First-principles data

Ag4Cu (Cmcm), (001) surface, 8.0 Å film by HSE06 -> vacuum work function 3.95 eV
MnRh2Ga (Fm-3m), (110) surface, 6.3 Å film by LDA -> vacuum work function 4.69 eV
Co<sub>3</sub>Ta<sub>2</sub>Si (10-10) surface (P6<sub>3</sub>/mmc), 4.2 Å slab by HISS -> vacuum work function 3.96 eV
NiTiGeSi (100) surface (Pmn2<sub>1</sub>), 7.7 Å slab by vdW-DF-cx -> vacuum work function 4.18 eV
InSb<sub>2</sub>Te<sub>4</sub>, sheet by PBEsol -> vacuum work function 4.59 eV
Ag<sub>2</sub>Pt (100) surface (P2/m), 13.9 Å slab by PBEsol -> vacuum work function 4.94 eV
CuAg<sub>8</sub> (100) surface (C2/m), 8.7 Å slab by r2SCAN -> vacuum work function 4.32 eV
Al<sub>2</sub>GaNi<sub>4</sub>Y (10-10) surface (R-3m), 3.5 Å slab by r2SCAN+rVV10 -> vacuum work function 3.65 eV
AlRhFeHf (110) surface (F-43m), 6.5 Å slab by PBEsol -> vacuum work function 4.52 eV
Ru<sub>2</sub>Ti<sub>3</sub> (101) surface (P4/mmm), 9.0 Å slab by r2SCAN -> vacuum work function 3.76 eV
Sn<sub>2</sub>Ni<sub>4</sub>YLa (11-20) surface (P-6m2), 4.3 Å slab by r2SCAN -> vacuum work function 3.22 eV
Al<sub>3</sub>Ti, (111) film, about 11 Å thick, with platinum in place of the outermost aluminum by r2SCAN -> vacuum work function 4.38 eV
La<sub>5</sub>Ca (110) surface (P4/mmm), 10.3 Å slab by HSE06 -> vacuum work function 2.73 eV
ReSrBa<sub>2</sub>O<sub>6</sub> (010) surface (C2/m), 6.0 Å slab by PBEsol -> vacuum work function 2.03 eV
AlY, (001) film, around 11 Å in thickness by PBEsol -> vacuum work function 3.48 eV
InAg<sub>4</sub>Au (100) surface (C2/m), 8.7 Å slab by r2SCAN+SOC (remark: doubtful: the k-mesh, or the interpolation on it, may be too coarse) -> vacuum work function 4.24 eV
TiW4 (I4/m), (110) surface, 14.9 Å film by MS-PBEl -> vacuum work function 3.97 eV
Pd<sub>2</sub>WNbSi<sub>2</sub> (010) surface (P2<sub>1</sub>/m), 7.4 Å slab by r2SCAN -> vacuum work function 4.54 eV
Mo<sub>2</sub>Ta<sub>3</sub> (110) surface (I4/mmm), 6.8 Å slab by r2SCAN -> vacuum work function 4.72 eV
Cu<sub>2</sub>Pd<sub>3</sub>V (110) surface (P4/mmm), 11.6 Å slab by HSE06 -> vacuum work function 4.70 eV
InNi<sub>2</sub>Lu<sub>2</sub>, (100) film, about 7 Å thick, with scandium in place of the outermost lutetium by HSE06 -> vacuum work function 3.09 eV
In<sub>2</sub>ZnLa<sub>3</sub> (101) surface (P4/mmm), 10.8 Å slab by WC -> vacuum work function 2.58 eV
Au<sub>3</sub>Pt (110) surface (Pmmm), 4.6 Å slab by HSE06 (remark: doubtful) -> vacuum work function 5.58 eV
Ni7Ge2Si (I4/mmm), (100) surface, 5.4 Å film by r2SCAN+rVV10 -> vacuum work function 4.68 eV
Ni<sub>3</sub>Ti<sub>3</sub>GeSi<sub>2</sub>, (10-10) film, about 10 Å thick, orientation given in the ordered crystal's axes, with vanadium in place of the outermost silicon by PBEsol -> vacuum work function 3.58 eV
Rh5Cu (P4/mmm), (101) surface, 10.4 Å film by rev-vdW-DF2 -> vacuum work function 5.00 eV
CuPd<sub>3</sub>Fe (010) surface (Cmcm), 8.9 Å slab by PBEsol -> vacuum work function 5.01 eV
Y3NiCu2Al3 (P-62m), (10-10) surface, 18.0 Å film by HSEsol -> vacuum work function 2.97 eV
Sc3Zr (P-6m2), (11-20) surface, 9.8 Å film by r2SCAN+SOC -> vacuum work function 3.15 eV
Ba2PtAuAl4 (Amm2), (010) surface, 10.7 Å film by r2SCAN+SOC -> vacuum work function 3.74 eV
HfNbAg (P4/nmm), (001) surface, 9.6 Å film by LDA -> vacuum work function 4.17 eV
NbTaGe<sub>4</sub> (110) surface (C2/m), 9.4 Å slab by PBEsol+SOC -> vacuum work function 4.77 eV